Computed values

Compound & Symmetry & Method & Colour CIELAB (L*) & Colour CIELAB (a*) & Colour CIELAB (b*) & Colour CIELAB (C*) \\
\hline
Nb₄Rh & #69 & r2SCAN & 82 & 3 & 4 & 5 \\